DFT results

Q: What does r²SCAN+rVV10 give for Ga2Al2Bi3Sb in C2?
A: The energy of mixing from GaAlBi2 and GaAlSb2 in the I-42d structure is 3.342 meV/atom.

Task: estimate the HSE06 result for FeCd$_{2}$ in Cmcm (cell parameters taken from FeZn$_{2}$).
Answer: calculated band gap 0.00 eV

Task: estimate the SCAN+rVV10 result for YScP$_{2}$ in R$\bar{3}$m.
Answer: density of states within about 0.2 eV of the Fermi level 0.098 states/eV per atom

Q: What does PBEsol give for CsRbSb2STe3 in P1?
A: The volume is 40.1 Å³ per atom.

Q: What does r2SCAN give for Ba$_{2}$La$_{2}$O$_{2}$SeS$_{2}$ in C2/m?
A: The mean electronic relative permittivity is 4.688 and the long-wavelength refractive index (mean over directions) is 2.165.

Task: estimate the HSE06 result for RhPt5 in P2/m.
Answer: calculated band gap 0.00 eV

Q: What does PET-OMAD-S (machine-learned potential) give for LiCu$_{6}$In in P$\bar{6}$m2 (remark: without LO-TO splitting)?
A: The highest zone-center phonon is 372 cm⁻¹.

Q: What does PBEsol give for BaCuAlSi2 in I-4m2 (remark: doubtful: two programs disagree under PBEsol)?
A: The Drude plasma energy (mean over directions) is 3.278 eV.

Q: What does HSE12s give for Cu7Si in Fm-3m?
A: The volume is 12.0 Å³ per atom.

Task: estimate the HISS result for ZrHf$_{2}$S$_{2}$Se$_{4}$ in P$\bar{3}$m1.
Answer: calculated band gap 1.25 eV

Q: What does r2SCAN give for Ba$_{2}$Ir$_{2}$Zn in Immm?
A: The formation energy is -0.26 eV per atom.

Task: estimate the PBEsol result for Hg6S2Te3Se in Cm.
Answer: density 7.878 g/cm³, lattice constant b 4.416 Å, β of the conventional cell 109.2 ° and mean distance from the Hg site to its 4 nearest neighbours 2.707 Å

Task: estimate the optPBE-vdW result for In$_{4}$GaAsSb$_{4}$ in Imm2 (-1.2% equibiaxial strain in (001)).
Answer: calculated band gap 0.00 eV

Q: What does vdW-DF3-opt2 give for Na$_{5}$NCl$_{2}$ in R$\bar{3}$m?
A: The formation energy is -0.89 eV per atom.

Q: What does PET-OMAD-S (machine-learned potential) give for Pd4Al7In in P-43m?
A: The formation energy is -0.56 eV per atom.

Task: estimate the PET-MAD-S 1.6 (machine-learned potential) result for TiV$_{5}$ in P$\bar{3}$m1.
Answer: formation energy 0.05 eV per atom

Task: estimate the r2SCAN result for MgPb$_{4}$S$_{5}$ in Immm.
Answer: bulk modulus 59 GPa

Q: What does r²SCAN-L give for MgZn2Se3 in Cmc21?
A: The hole mass (harmonic mean over directions) is 0.414 m_e.

Task: estimate the PBEsol result for Ga2B4N3P3 in C222.
Answer: formation energy -0.31 eV per atom

Task: estimate the r2SCAN result for Nb$_{2}$WMoC$_{4}$ in P3m1.
Answer: formation energy -0.23 eV per atom

Task: estimate the revM06 result for Ruddlesden–Popper Sr$_{3}$Ti$_{2}$O$_{7}$ in I4/mmm (+1.6% equibiaxial strain in (001)).
Answer: calculated band gap 5.37 eV
As measured, unstrained Sr3Ti2O7 (layered perovskite, I4/mmm) has a band gap of 3.2 eV.

Task: estimate the PET-MAD-S 1.6 (machine-learned potential) result for Li$_{2}$ScTlS$_{2}$Se$_{2}$ in P1 (uniaxially strained by -2.25% along [010]).
Answer: volume 24.9 Å³ per atom

Q: What does PET-OMat-S (machine-learned potential) give for B20 RuGe in P2$_{1}$3 (uniaxially strained by +1% along [111])?
A: The lowest optical phonon at the zone centre (negative if imaginary) is 105.2 cm⁻¹.

Q: What does r²SCAN+D3(BJ)-ATM give for CaMg$_{2}$H$_{6}$ in P4/mmm (+0.8% equibiaxial strain in (110)) (remark: without LO-TO splitting)?
A: The highest zone-center phonon is 1759 cm⁻¹.

Q: What does HSE06 give for TiNb$_{2}$Cr in P4/mmm (remark: doubtful: the cell is unstable against strain in DFT)?
A: The bulk modulus is 169 GPa.

Q: What does HSE06 give for PtGe in C2/m (under 2 GPa)?
A: The density of states within about 0.2 eV of the Fermi level is 0.315 states/eV per atom.

Task: estimate the PET-OMAD-S (machine-learned potential) result for Zr$_{3}$AlCN in P$\bar{3}$m1 (remark: without LO-TO splitting).
Answer: highest zone-center phonon 604 cm⁻¹

Q: What does PBEsol give for wurtzite BeS (-0.75% equibiaxial strain in (11$\bar{2}$0))?
A: The volume is 14.0 Å³ per atom.

Q: What does PBEsol give for CsBr in P6$_{3}$/mmc?
A: The volume is 46.4 Å³ per atom.

Task: estimate the HSE06 result for AlSbO$_{4}$ in P2/c.
Answer: volume 9.9 Å³ per atom

Task: estimate the PET-MAD-S 1.6 (machine-learned potential) result for La$_{2}$Sc$_{2}$Sn$_{2}$N in I4/mmm.
Answer: elastic constant C44 25.16 GPa, Poisson's ratio (Hill average) 0.238, longitudinal speed of sound in a polycrystal 4.246 km/s, transverse speed of sound in a polycrystal 2.489 km/s and elastic Debye temperature 281.9 K

Task: estimate the PET-MAD-S 1.6 (machine-learned potential) result for PbGe$_{6}$Si in P3m1.
Answer: formation energy 0.14 eV per atom